Calculated properties

When orthorhombic CaO₃V is calculated with r2SCAN+U (remark: without LO-TO splitting), the highest optical phonon frequency at Γ is 775 cm-1. We ran r2SCAN + spin-orbit coupling on p-type conduction in AuGaO₂ [R3̄m] (remark: The undoped crystal's own electrons and holes change the coefficient by 10 μV/K or more up to 10¹⁸ per cm³ at 300 K, up to 10²⁰ at 600 K and up to 10²⁰ at 900 K, and the second set's often at heavier doping and lower temperature too. Those values hang on the gap, and on giving electrons and holes the same relaxation time. r2SCAN usually makes a gap too narrow. HSE06 gives these bands a gap of 0.94 eV) and found that its S (300 K, doping 1e+18 cm⁻³) is 365 μV/K, its S (300 K, doping 1e+19 cm⁻³) is 373 μV/K, its S (300 K, doping 1e+20 cm⁻³) is 192 μV/K and its S (300 K, doping 1e+21 cm⁻³) is 69 μV/K. We ran r2SCAN + spin-orbit coupling on As₂CaSr₂ [Ibam] and found that its intrinsic electrical conductivity divided by the relaxation time at 900 K is 0.00059 ×10¹⁸ per Ω m s. We ran r2SCAN meta-GGA on CaNaO₄V [Cmcm] (300 K) and found that its phonon thermal conductivity along the a axis is 2.6 W m-1 K-1, its κ_L,b is 2.4 W m-1 K-1 and its c-axis phonon thermal conductivity k_ph is 3.6 W m-1 K-1. When Hf₅Sb₃Zn [P6₃/mcm] is calculated with r2SCAN meta-GGA, the centroid of the Hf-projected phonon DOS is 115 cm-1, the centroid of the Zn-projected phonon DOS is 181 cm-1 and the centroid of the Sb-projected phonon DOS is 144 cm-1. We ran HSE06 hybrid DFT on conduction electrons in CuDyOSe [P4/nmm] and found that its S (600 K, doping 1e+18 cm⁻³) is -413 μV/K, its S (600 K, doping 1e+19 cm⁻³) is -223 μV/K and its S (600 K, doping 1e+20 cm⁻³) is -81 μV/K. We ran HSE06 + spin-orbit coupling on p-type conduction in F₆KRb₂Y [P2₁/c] (remark: The holes are so heavy that they may hop rather than move in bands, which the calculation assumes) and found that its S (900 K, doping 1e+18 cm⁻³) is 956 μV/K, its S (900 K, doping 1e+19 cm⁻³) is 758 μV/K, its S (900 K, doping 1e+20 cm⁻³) is 559 μV/K and its S (900 K, doping 1e+21 cm⁻³) is 362 μV/K. We ran r2SCAN meta-GGA on CsMoN₃O₁₁ [C2] (remark: signs depend on the cell's orientation) and found that its piezoelectric coefficient e34 is -0.01 C/m² and its piezoelectric coefficient e36 is -0.02 C/m².